First-principles data

HSE predicts that C15 PrPt$_2$ has a undoped Seebeck coefficient with scattering by density of states (300 K) of 7 μV/K, a undoped Seebeck coefficient with scattering by density of states (600 K) of 10 μV/K and a undoped Seebeck coefficient with scattering by density of states (900 K) of 12 μV/K. HSE06 with spin–orbit coupling predicts that Sr3In2P4 [Pnnm] has a undoped Seebeck coefficient with scattering by density of states (600 K) of -1024 μV/K. r2SCAN with spin–orbit coupling gives Sr4ZrN4 [P-1] (remark: The undoped crystal's own electrons and holes change the coefficient by 10 μV/K or more up to 10¹⁸ per cm³ at 900 K, and the second set's often at heavier doping and lower temperature too. Those values hang on the gap, and on giving electrons and holes the same relaxation time. r2SCAN usually makes a gap too narrow. HSE06 gives these bands a gap of 1.76 eV) a undoped Seebeck coefficient with scattering by density of states (600 K) of -1069 μV/K. r2SCAN with spin–orbit coupling gives BaCa$_2$Sb$_2$ [P$\bar{3}$m1, No. 164] (remark: The undoped crystal's own electrons and holes change the coefficient by 10 μV/K or more up to 10¹⁸ per cm³ at 900 K, and the second set's often at heavier doping and lower temperature too. Those values hang on the gap, and on giving electrons and holes the same relaxation time. r2SCAN usually makes a gap too narrow. HSE06 gives these bands a gap of 1.62 eV) a undoped Seebeck coefficient with scattering by density of states (600 K) of -716 μV/K. r2SCAN with spin–orbit coupling gives CdGa$_4$As$_4$Se [R3m, No. 160] (remark: The undoped crystal's own electrons and holes change the coefficient by 10 μV/K or more up to 10¹⁸ per cm³ at 900 K, and the second set's often at heavier doping and lower temperature too. Those values hang on the gap, and on giving electrons and holes the same relaxation time. r2SCAN usually makes a gap too narrow. HSE06 gives these bands a gap of 1.04 eV) a undoped Seebeck coefficient with scattering by density of states (300 K) of -1075 μV/K. HSE06 with spin–orbit coupling predicts that LaBi$_3$S$_6$ [P2$_1$/m, No. 11] has a undoped Seebeck coefficient with scattering by density of states (600 K) of -780 μV/K. HSE gives Ruddlesden–Popper Nd$_2$Ti$_2$O$_5$S$_2$ a undoped Seebeck coefficient with scattering by density of states (900 K) of -57 μV/K. HSE06 with spin–orbit coupling predicts that Ga$_2$MoO$_6$ [P4$_2$/mnm, No. 136] has a undoped Seebeck coefficient with scattering by density of states (900 K) of -914 μV/K. HSE06 with spin–orbit coupling gives Ba$_4$BiAsO [I4mm, No. 107] a undoped Seebeck coefficient with scattering by density of states (300 K) of -164 μV/K. r2SCAN with spin–orbit coupling predicts that KTl [P63/mmc] (remark: The undoped crystal's own electrons and holes change the coefficient by 10 μV/K or more up to 10²⁰ per cm³ at 300 K, up to 10²⁰ at 600 K and up to 10²⁰ at 900 K, and the second set's often at heavier doping and lower temperature too. Those values, of which some even have their sign reversed, hang on the overlap, and on giving electrons and holes the same relaxation time. r2SCAN can close a real gap) has a undoped Seebeck coefficient with scattering by density of states (300 K) of -29 μV/K, a undoped Seebeck coefficient with scattering by density of states (600 K) of -19 μV/K and a undoped Seebeck coefficient with scattering by density of states (900 K) of -4 μV/K. HSE06 with spin–orbit coupling predicts that MgTiIrGa [F-43m] has a undoped Seebeck coefficient with scattering by density of states (900 K) of 691 μV/K. HSE06 with spin–orbit coupling predicts that Cu$_2$MgSn$_3$S$_8$ [R$\bar{3}$m, No. 166] has a undoped Seebeck coefficient with scattering by density of states (900 K) of -746 μV/K.